With LDA (VWN), we obtain for Zn2Pt5Cu (I4/mmm, No. 139) (remark: doubtful) a DOS near EF (about ±0.2 eV) of 0.579 states/eV per atom.